Cleavage through a sheet of Mo on Cu sites in the (100) plane of Cu [Fm-3m] (3.92 Mo per nm² or 1 per 4 primitive cells of the plane, neutral cell, cut between atomic planes 1.79 Å apart) was studied in PBEsol on rescaled r²SCAN geometries (remark: not checked against measurements; may be of another magnetic state), where its relaxed work of separation (both faces together) equals 4.02 J/m².